Ni3Sb in Pm-3n, neutral Sb-on-Ni antisite, 32-atom cell, Ni-rich / PBEsol / ΔE_f: 1.84 eV
Cs2NbSBr5 in I4mm, tetragonal, neutral vacancy on the Cs sublattice (V_Cs), 36-atom supercell, referenced to the pure elements / PET-OMat-S (machine-learned potential) / ΔE_f: 3.81 eV
Zr5TaZn4 in P4/mmm, tetragonal, neutral vacancy on the Zr sublattice (V_Zr) (site 1 of 3), 40-atom supercell, referenced to the pure elements / r2SCAN-L (remark: doubtful: it includes the strain energy of another functional's geometry) / ΔE_f: 2.04 eV
Na4MgSi2Se6 in C2, monoclinic, neutral Cu interstitial (Cu_i), 26-atom supercell, referenced to the pure elements / r²SCAN / ΔE_f: 2.52 eV
Hf2TaSe4Te2 in P3m1, trigonal, neutral vacancy on the Ta sublattice (V_Ta), 36-atom supercell, referenced to the pure elements / r2SCAN+D3(BJ) / ΔE_f: 1.82 eV
Y6ScAlN8 in P2/m, monoclinic, neutral vacancy on the N sublattice (V_N) (site 1 of 4), 32-atom supercell, referenced to the pure elements / PBEsol / ΔE_f: 2.77 eV
Ti4ZnN2 in Cmcm, orthorhombic, neutral vacancy on the Ti sublattice (V_Ti) (14-fold site), 42-atom supercell, referenced to the pure elements / SevenNet-0 (machine-learned potential) / ΔE_f: 2.53 eV
Ti2Cu3Al in P63/mmc, neutral Ti vacancy, 36-atom cell, from the pure elements / r²SCAN / ΔE_f: 2.73 eV